When MnPd5 in Cmmm is calculated with HSE06, the calculated band gap is 0.00 eV. When L12 AlCu3 is calculated with PET-OMAD-S (machine-learned potential), the bulk modulus is 137 GPa.